Task: estimate the HSE06 result for hexagonal CuLuSi [P6_3/mmc, hexagonal].
Answer: theoretical band gap 0.0 eV

Q: What does HSE06 give for Na2Li2Cd2Se3S [C2]?
A: The theoretical smallest direct gap is 1.956 eV.

Q: What does HISS give for monoclinic AlGaIn2P3Sb [Cm, monoclinic]?
A: The volume is 25 Å³ per atom.

Q: What does PBEsol give for orthorhombic CsRbTe2 [Pmc2_1, orthorhombic] ((001) plane strained biaxially by -1%) (remark: without LO-TO splitting)?
A: The top optical phonon is 162 cm⁻¹.

Q: What does PBEsol give for tetragonal Ga2NbRh3 [P4/mmm, tetragonal] (remark: without LO-TO splitting)?
A: The top optical phonon is 244 cm⁻¹.

Task: estimate the r²SCAN result for monoclinic Ag2LaSe6Sr2Y [Cm, monoclinic] (remark: doubtful).
Answer: mean electronic relative permittivity 6.708 and long-wavelength refractive index (mean over directions) 2.590

Task: estimate the HISS result for cubic Ag5Sr [F-43m, cubic] (at 1.5 GPa) (remark: without LO-TO splitting).
Answer: top optical phonon 213 cm⁻¹

Q: What does PET-OMat-S (machine-learned potential) give for hexagonal AgLiNaSb [P6_3mc, hexagonal] ((0001) plane strained biaxially by -1%)?
A: The lowest optical phonon at the zone centre (negative if imaginary) is 41.20 cm⁻¹.

Q: What does PBEsol give for rhombohedral IrLa6O12 [R-3, rhombohedral] (+0.8% strain applied along the [0001] axis)?
A: The largest spin moment on one atom is 1.297 μB, the energy relative to the unstrained cell is 0.479 meV/atom and the uniaxial stress, positive in tension is 1.227 GPa.

Q: What does r²SCAN give for BaCaBi2O4I2 [Amm2] (+1% biaxial strain in the (001) plane)?
A: The energy relative to the unstrained cell is 1.609 meV/atom and the mean in-plane stress, positive in tension is 1.081 GPa.

Task: estimate the optB88-vdW result for tetragonal CaCl4Pb [P4/mmm, tetragonal].
Answer: volume 27 Å³ per atom

Q: What does B3LYP give for hexagonal MoTe4V [P-6m2, hexagonal] (ε = -4.5% along [1-100], all other strain components zero)?
A: The net moment is 0.2 μB per atom.

Q: What does WC give for rhombohedral BeMg3S4 [R-3m, rhombohedral] (remark: doubtful)?
A: The hole mass (harmonic mean over directions) is 0.550 m_e.

Q: What does LAK give for orthorhombic GeSi5Sn2 [Pmm2, orthorhombic] (remark: doubtful: it includes the strain energy of another functional's geometry)?
A: The energy of formation is 0.1 eV per atom.

Q: What does GW (G0W0 from HSE06) give for tetragonal Al2SeSn [I-42d, tetragonal] ((110) plane strained biaxially by +3%)?
A: The theoretical band gap is 1.4 eV.

Task: estimate the optB88-vdW result for tetragonal Co3TiZn2 [P4/mmm, tetragonal].
Answer: theoretical band gap 0.0 eV